Computed values

1. diffusion of the pair of substitutional Cl and a vacancy on Si sites along the coincidence interface of tetragonal MoSi2(110) with Ta-terminated WC-type TaN(0001), matched at 4:9 surface cells, rotated by 0.1°, TaN strained by 2.8% and 2.5%: r2SCAN (remark: this method missed its lab check; an idealized interface) segregation energy relative to the same defect in bulk MoSi₂ (negative = favourable) -2.22 eV